Simulation summary

Crystal & Space group & System & Theory & Surface energy [J/m²] \\
\hline
Sr6ScGa(BO3)6 & R-3 & (02-21) surface & DFT-r2SCAN & 1.0 \\
CaO$_2$Y$_2$(107) surface & I4/mmm & - & r2SCAN+rVV10 & 0.9 \\